Computed values

* low-density amorphous InGaZnO4 (4.75 g/cm³), O atom (bonded to 2 In and 2 Zn; to 1 In and 2 Zn without the defect; 3.78 Å from the defect) at interstitial H (charge -1; as a hydroxyl; nearest metals Ga at 2.5 Å, Zn at 2.7 Å, In at 2.8 Å, In at 3.1 Å and In at 3.1 Å): DFT (r2SCAN) (remark: not checked against measurements; a learned potential made the glass; metals trap two of the electrons, and in HSE06 such forms are almost never as stable as charge +1; includes a lasting rearrangement of the glass; without the cell's charged background, about 0.2 eV higher per unit of positive charge; with the core hole its sign may differ) initial-state chemical shift of the O 1s binding energy from its mean in the defect-free film 0.04 eV, O 1s BE shift (initial state only, same atom, defective minus pristine) 0.27 eV